We ran HSE06 on HgZn3Te4 (space group P1) and found that its calculated widest gap near the Fermi level is 1.407 eV and its calculated gap between filled and empty levels is 1.407 eV. When a Ba dopant on a K site (site 2 of 3) in K₃NaCu₂P₂ (space group #6) (1 in every 12 substituted) is calculated with PET-MAD-S 1.6 (machine-learned potential), the substitution energy is -0.7 eV. We ran vdW-DF2 on Ti₇Fe₄Co₂ (space group #12) and found that its density of states within about 0.4 eV of the Fermi level is 1.298 states/eV per atom, its spin polarisation near the Fermi level is -9.83 % and its largest spin moment on one atom is 0.795 μB. When zinc telluride (space group #21) is calculated with r²SCAN, the median energy of the optical transitions is 3.872 eV.